Calculated properties

crystal & case & functional & remark & energy change on dopant segregation from the film center (negative if energetically preferred) [eV per Gd] \\
\hline
unsupported (111) nanosheet comprising 6 cationic layers of orthorhombic Pca21-HfO2 & polar axis c, with 1 × (OH⁻ added on the positive face and H⁺ added on the negative face), doped with 2 Gd for Hf and 1 O vacancy per 45 Å² cell, dopants in the outermost cation layer at the polarization's positive face & one-shot HSE06 on r2SCAN+rVV10 orbitals and geometries & the same calculation in r2SCAN+rVV10 missed its lab check; includes a lasting rearrangement of the host; the doped film is only metastable with the dopants in the middle & -1.259 \\